| Formula | Space group | Method | Remark | Formation energy per atom [eV/atom] |
|---|---|---|---|---|
| HfVSn2S8 | P3m1 | mBEEF | doubtful: it includes the strain energy of another functional's geometry | -0.8 |